First-principles data

Compound & Space group & System & Method & Remark & ΔV$_{m}$ (c axis) [Å3] & Vineyard attempt frequency along c [THz] & Modulus of the saddle-point imaginary phonon frequency for c-axis migration [THz] \\
\hline
orthorhombic Al$_{2}$Ti & Cmmm & vacant Ti site (Va$_{\mathrm{Ti}}$), in the setting with a < b & r²SCAN & not checked against measurements; a lower path may exist; uses lower magnetic states in which it wasn't relaxed & 6.6 & 120 & 3.7 \\